Task: estimate the HSE06 result for rhombohedral La<sub>2</sub>CaGeO<sub>6</sub> (#148).
Answer: computed lowest direct bandgap 6.56 eV

Q: What does HSE06 give for tetragonal ZnCuAgGeTe<sub>4</sub> (#82)?
A: The computed lowest direct bandgap is 0.95 eV and the computed band gap in the presence of spin-orbit coupling is 0.72 eV.

Q: What does HSE06 give for trigonal PrCs<sub>3</sub>Sb<sub>2</sub>O<sub>6</sub> (#164) (remark: 4f levels left out)?
A: The computed lowest direct bandgap is 3.94 eV.

Q: What does HSE06 give for orthorhombic AlInBaTe<sub>4</sub> (#23)?
A: The computed lowest direct bandgap is 2.14 eV and the computed band gap in the presence of spin-orbit coupling is 1.60 eV.